Calculated properties

r2SCAN meta-GGA predicts that the (103) surface of Sc3PS2 (Immm) has a γ_surf of 0.72 J m-2. r2SCAN meta-GGA predicts that a CoCu3Al6(20-21) slab (P3m1) (spin polarization neglected) has a γ_surf of 1.59 J m-2. r2SCAN meta-GGA predicts that a Zr3InC2 MAX phase(20-21) slab has a γ_surf of 1.98 J m-2. r2SCAN meta-GGA predicts that the (111) surface of ZrSi2 (Cmcm) has a γ_surf of 1.54 J m-2. DFT (PBEsol) gives a mercury(II) telluride(100) slab (F-43m) a γ_surf of 0.18 J m-2. r2SCAN meta-GGA gives an ordered Ta0.5Nb0.5(110) slab (Pm-3m) a γ_surf of 2.37 J m-2. r2SCAN+rVV10 predicts that an As2TeSe2(40-1) slab (C2/m) has a γ_surf of 0.28 J m-2. r2SCAN meta-GGA gives an Y3PdAl3Si2(11-21) slab (P-62m) a γ_surf of 1.31 J m-2.